LiAc₂AgO₄ (No. 123); r2SCAN; net spin moment: 0.00 μB per atom
nickel germanide (No. 63); r2SCAN; net spin moment: 0.00 μB per atom
HfSi₅N₈ (No. 62); HSE06; net spin moment: 0.00 μB per atom
CoIrGa₂ (No. 123); r2SCAN; net spin moment: 0.00 μB per atom
ErRuH₅ (No. 12); r2SCAN (remark: 4f moments left out); net spin moment: 0.00 μB per atom
Sc₅RhPd₃Cu (No. 129); r2SCAN (remark: the magnetic order is undecided); net spin moment: 0.08 μB per atom
Ca₂ZnN₂ (No. 139); r2SCAN; net spin moment: 0.00 μB per atom
CaTi₂Ta₄N₁₀ (No. 38); r2SCAN; net spin moment: 0.00 μB per atom